1. a-InGaZnO4, O atom (bonded to 2 In, 1 Ga and 1 Zn at 1.94 to 2.32 Å), quenched sample no. 1, free of defects: LAK on r2SCAN geometries (remark: such values missed their lab check; a learned potential made the glass) C_Q (e²qQ/h) of ¹⁷O -3.12 MHz